Computed values

A thin (11-20)-oriented layer of titanium(II) oxide (t ≈ 8 Å, outermost Ti atoms replaced with Co) was studied in rVV10, where its density of states within about 0.2 eV of the Fermi energy equals 0.420 states/eV per atom, its electron spin polarization in an energy window around E$_{F}$ equals -30.96 % and its maximum atom-resolved spin moment equals 1.337 Bohr magnetons. Within PBEsol, a (001) slab of fcc platinum (film thickness 17.6 Å) is found to have a density of states within about 0.2 eV of the Fermi energy of 1.856 states/eV per atom. A (10-10) slab of trigonal Al2 Zn1 in P-3m1 (film thickness 14.5 Å) was studied in PBE, where its density of states within about 0.2 eV of the Fermi energy equals 0.343 states/eV per atom. Within r²SCAN+D3(BJ), a (100) slab of orthorhombic Li2 Mg1 in Cmcm (film thickness 12.2 Å) is found to have a density of states within about 0.2 eV of the Fermi energy of 0.585 states/eV per atom.